DFT results

Compound  Space group  Case  Method  Remark  Result  lab value
wurtzite AlAs  -  (10-10) facet, 10.3 Å film  PBE+D3(BJ)  doubtful: the k-points may have missed a band edge, or a crossing of bands  conduction band minimum below the vacuum level 3.64 eV  AlAs (zincblende, F-43m): electron affinity = 3.5 eV (298 K)
Mo2 W1  P-3m1, trigonal  niobium replacing tungsten (Nb_W), under +1.2% of biaxial strain in the (0001) plane ({111} on the underlying cubic axes), 11.1% Nb  GGA-PBEsol  -  a-axis lattice constant 4.493 Å; unit cell dimension c 2.698 Å; doped-site bond distance d_avg, averaged over the 8 nearest neighbours 2.751 Å; ΔV/V (per-atom volumes) 0.200 %  -
CdI2-type TiTe2  -  -  LDA  -  E_form -0.73 eV/atom  formation enthalpy = -50.9 kcal/mol
Ga3PAs2  Imm2  (100) surface, 3.9 Å film  GGA-PBEsol  -  conduction band minimum below the vacuum level 3.74 eV  -
Al1 In3 Se4  -  free-standing 2D crystal  r²SCAN  doubtful  conduction band minimum below the vacuum level 3.62 eV  -
In2 N5 Sc3  Immm, orthorhombic  (010) facet, 4.6 Å film  GGA-PBEsol  -  conduction band minimum below the vacuum level 3.03 eV  -
Cr3 Se4  C2/m, monoclinic  (001) facet, 11.2 Å film  r²SCAN  -  net spin moment 1.43 Bohr magnetons per atom  -
Ba1 C1 O3  Pnma, orthorhombic  (001) facet, 8.9 Å film  PBE+D3(BJ)  -  VBM depth below vacuum 3.96 eV  -
Al1 Cu2 Ga1 Se4  I-4, tetragonal  antimony replacing selenium (Sb_Se), 1 in 16  PET-OMat-S (machine-learned potential)  -  substitution energy 1.68 eV  -
Mo1 S1 Se1  P-6m2, hexagonal  neutral sulfur-on-molybdenum antisite (S_Mo) (next to 6 Se), 24-atom cell  PBE0  doubtful  net spin magnetisation per cell 0.500 Bohr magnetons; maximum site-projected spin moment 0.468 Bohr magnetons  -
Ca1 Ge1 Si1  R3m, rhombohedral  (11-20) facet, 11.7 Å film  PET-OMat-S (machine-learned potential)  -  surface energy 0.86 J m⁻²  -
Cr1 Se2 Ti1  P-3m1, trigonal  (11-20) facet, 7.1 Å film  LDA  -  DOS at the Fermi level 0.620 states/eV per atom; spin polarisation of the electronic states near the Fermi level -38.96 %; maximum site-projected spin moment 3.493 Bohr magnetons  -
S2 Se2 Ta1 W1  P3m1, trigonal  bromine replacing selenium (Br_Se) (next to 3 W), 1 in 8  PBE+D3(BJ)  -  substitution energy 0.70 eV  -
alpha-quartz BeF2  P3121  -  GGA-PBE  -  calculated minimum direct energy gap 8.630 eV  -
O4 Ta1 Y1  P2_1/c, monoclinic  -  HSE06@PBE  -  calculated band gap E_g 4.65 eV  O4 Ta1 Y1 (phase not stated): optical gap = 5.1 eV (absorbance spectrum)
Hg3SSeTe  P3m1  (11-20) surface, 4.5 Å film  GGA-PBEsol  -  VBM depth below vacuum 5.30 eV  -